First-principles data

Within DFT-r2SCAN, Sr2AuBiO6 (C2/m, No. 12) is found to have a bulk modulus of 104 GPa.
Within DFT-PBEsol, Fe5Hg (Cmmm, No. 65) is found to have a bulk modulus of 172 GPa.
Within DFT-PBEsol, V3NbRu2 (P4/mmm, No. 123) is found to have a bulk modulus of 241 GPa.
ZrS (P63mc, No. 186) was studied in GFN1-xTB (tight binding), where its bulk modulus equals 52 GPa.
Experimentally, WC (P-6m2) has a bulk modulus of 439 GPa (hexagonal). hexagonal WC (P-6m2) was studied in DFT-r2SCAN, where its bulk modulus equals 404 GPa.
YGaN2 (P3m1) was studied in PET-OMAD-S (machine-learned potential), where its bulk modulus equals 130 GPa.
Hg2NCl (P63/mmc, No. 194) was studied in PET-MAD-S 1.6 (machine-learned potential), where its bulk modulus equals 57 GPa.
RbIrS2 (P-3m1, No. 164) was studied in DFT (LDA), where its bulk modulus equals 84 GPa.
Within DFT-PBEsol, ZnH2 (Pbcn, No. 60) is found to have a bulk modulus of 74 GPa.
MgZn3Se4 (P-43m) was studied in DFT-HSE06, where its bulk modulus equals 58 GPa.
ordered Mg0.125Hg0.875S0.625Se0.375 (P3m1, No. 156) was studied in SevenNet-0 (machine-learned potential), where its bulk modulus equals 46 GPa.
VWMoSe6 (P3m1, No. 156) was studied in r²SCAN+rVV10, where its bulk modulus equals 48 GPa.
Within SevenNet-0 (machine-learned potential), VPt3 (P63/mmc, No. 194) is found to have a bulk modulus of 261 GPa.
Au5Cd4 (I4/mmm, No. 139) was studied in PET-MAD-S 1.6 (machine-learned potential), where its bulk modulus equals 93 GPa.
Within SevenNet-0 (machine-learned potential), Ti2CuAl2 (R3m) is found to have a bulk modulus of 106 GPa.
IrSnTe4 (P2/m, No. 10) was studied in rVV10, where its bulk modulus equals 49 GPa.
IrRh7 (Fm-3m) was studied in DFT-PBEsol, where its bulk modulus equals 308 GPa.
In the lab, Cr2AlC (P63/mmc) shows a bulk modulus of 166 GPa (anvil cell compression). Within SevenNet-0 (machine-learned potential), Cr2AlC MAX phase is found to have a bulk modulus of 179 GPa.
MoCoFe2 (P4/mmm, No. 123) was studied in MACE-MPA-0 (machine-learned potential), where its bulk modulus equals 160 GPa.
Within MACE-MPA-0 (machine-learned potential), PbPd6Bi (Cmmm, No. 65) (Cmmm-type ordering) is found to have a bulk modulus of 129 GPa.
Within DFT-r2SCAN, Cs4MgCdSn2 (C2/m) is found to have a bulk modulus of 12 GPa.
Within DFT-PBEsol, Y2Co3RuGe4 (P-4m2, No. 115) is found to have a bulk modulus of 138 GPa.
Within MACE-MPA-0 (machine-learned potential), Ba2AsTaO6 (Fm-3m) is found to have a bulk modulus of 140 GPa.
Within PET-OMat-S (machine-learned potential), Ti2TaMoCu2 (P4mm, No. 99) is found to have a bulk modulus of 153 GPa.
TaMn4Al3 (P4/mmm) was studied in PET-OMat-S (machine-learned potential) (remark: doubtful: the cell is unstable against strain in DFT), where its bulk modulus equals 152 GPa.
Within DFT-r2SCAN, CuNbO3 (C2/m, No. 12) is found to have a bulk modulus of 55 GPa.
Within SevenNet-0+D3(BJ) (machine-learned potential), C9Cl5N (P-1, No. 2) is found to have a bulk modulus of 10 GPa.
YAgSSe (P21) was studied in MACE-MPA-0 (machine-learned potential), where its bulk modulus equals 55 GPa.
KGaGeO4 (I-4, No. 82) was studied in MACE-MPA-0 (machine-learned potential), where its bulk modulus equals 46 GPa.
Within MACE-MPA-0 (machine-learned potential), ordered Rb0.5Cs2.5As (P3m1, No. 156) is found to have a bulk modulus of 10 GPa.
Within PET-OMat-S (machine-learned potential), Ta5CoSi2 (P-4m2) is found to have a bulk modulus of 192 GPa.
CdCr2TiO6 (R3, No. 146) was studied in DFT-r2SCAN, where its bulk modulus equals 204 GPa.